Calculations on La_Sr-doped cubic SrTiO₃ (Pm-3m) at 12.5% Sr-site occupancy (2.1×10^21 cm^-3) (neutral dopants on a regular lattice, r2SCAN cell of the dopant-free crystal, SOC off) with LAK on r²SCAN geometries (remark: not checked against measurements; forms that distort the whole host were lower) yield a band velocity relative to the undoped band's (corrected for the array's band folding, at the Fermi surface) of 0.97, a spectral weight kept by the unfolded band (at the Fermi surface) of 98 %, a share of the band on La (at the Fermi surface) of 1.0 % and a share of the band on the replaced atom before doping (at the Fermi surface) of 0.1 %.
With HSE06 on r²SCAN geometries, we obtain for Zn₂SnO₄ (P₄₁₂₂):Ge_Sn 25%, 3.1×10²¹ cm⁻³ (neutral dopants on a regular lattice, r2SCAN cell of the dopant-free crystal, SOC off) (remark: not checked against measurements) a band velocity relative to the undoped band's (corrected for the array's band folding, conduction band, at the level that one electron per dopant would reach) of 1, a spectral weight kept by the unfolded band (conduction band, at the level that one electron per dopant would reach) of 98 %, a share of the band on Ge (conduction band, at the level that one electron per dopant would reach) of 4.8 % and a share of the band on the replaced atom before doping (conduction band, at the level that one electron per dopant would reach) of 6.1 %.
With TASK on r²SCAN+rVV10 geometries, we obtain for γ-InSe (R3m) with Cd on 2% of the In sites (3.4×10²⁰ cm⁻³) (bulk layered crystal, periodic array of neutral dopants, site beside 3 Se and 1 In (in its layer's upper half, along z), at the undoped r2SCAN+rVV10 lattice, site symmetry 3m, no spin-orbit coupling) (remark: not checked against measurements; another form is close in energy, and other methods may prefer it) a band velocity relative to the undoped band's (corrected for the array's band folding, at the Fermi surface) of 0.98, a spectral weight kept by the unfolded band (at the Fermi surface) of 88 %, a share of the band on Cd (at the Fermi surface) of 2.8 % and a share of the band on the replaced atom before doping (at the Fermi surface) of 0.5 %.
Calculations on Zn2SnO4 (P4122) with Hf on 12.5% of the Zn sites (3.1×10²¹ cm⁻³) (periodic array of neutral dopants, site beside 6 O, at the undoped r2SCAN lattice, site symmetry 1, no spin-orbit coupling) with TASK on r²SCAN geometries (remark: not checked against measurements; another form is close in energy, and other methods may prefer it) yield a band velocity relative to the undoped band's (corrected for the array's band folding, conduction band, at the level that one electron per dopant would reach) of 0.91, a spectral weight kept by the unfolded band (conduction band, at the level that one electron per dopant would reach) of 62 %, a share of the band on Hf (conduction band, at the level that one electron per dopant would reach) of 5.3 % and a share of the band on the replaced atom before doping (conduction band, at the level that one electron per dopant would reach) of 1.6 %.
Calculations on 3C-SiC (F-43m) at a substitutional S doping level of 7.6×10²⁰/cm³ (1.56% of Si sites) (neutral dopants in a periodic supercell, lattice constants fixed at the undoped r2SCAN values, -43m site symmetry, without SOC) with TASK on r²SCAN geometries (remark: not checked against measurements; another form is close in energy, and other methods may prefer it) yield a band velocity relative to the undoped band's (corrected for the array's band folding, at the Fermi surface) of 0.94, a spectral weight kept by the unfolded band (at the Fermi surface) of 83 %, a share of the band on S (at the Fermi surface) of 12 % and a share of the band on the replaced atom before doping (at the Fermi surface) of 1.1 %.
With HSE06 on r²SCAN geometries, we obtain for MgZnO2 (Pmc21) with Ge on 6.25% of the Zn sites (1.3×10²¹ cm⁻³) (ordered alloy, periodic array of neutral dopants, at the undoped r2SCAN lattice, site symmetry m, no spin-orbit coupling) (remark: not checked against measurements; another form is close in energy, and other methods may prefer it) a band velocity relative to the undoped band's (corrected for the array's band folding, conduction band, at the level that one electron per dopant would reach) of 0.92, a spectral weight kept by the unfolded band (conduction band, at the level that one electron per dopant would reach) of 79 %, a share of the band on Ge (conduction band, at the level that one electron per dopant would reach) of 3.7 % and a share of the band on the replaced atom before doping (conduction band, at the level that one electron per dopant would reach) of 1.9 %.
With HSE06 on r²SCAN geometries, we obtain for the P-4m2 phase of GaAlAs₂ with beryllium substituted for 6.25% of its aluminum atoms (6.8×10²⁰ dopants per cm³) (non-SOC calculation, ordered alloy host at its undoped r2SCAN lattice constants, periodic neutral impurity array) (remark: not checked against measurements) a band velocity relative to the undoped band's (corrected for the array's band folding, at the Fermi surface) of 1, a spectral weight kept by the unfolded band (at the Fermi surface) of 98 %, a share of the band on Be (at the Fermi surface) of 0.9 % and a share of the band on the replaced atom before doping (at the Fermi surface) of 0.5 %.
Calculations on AlSb (F-43m) with Ge on 3.12% of the Sb sites (5.4×10²⁰ cm⁻³) (periodic array of neutral dopants, at the undoped r2SCAN+rVV10 lattice, no spin-orbit coupling) with DFT-r2SCAN (remark: not checked against measurements) yield a band velocity relative to the undoped band's (corrected for the array's band folding, at the Fermi surface) of 0.99, a spectral weight kept by the unfolded band (at the Fermi surface) of 97 %, a share of the band on Ge (at the Fermi surface) of 4.0 % and a share of the band on the replaced atom before doping (at the Fermi surface) of 2.7 %.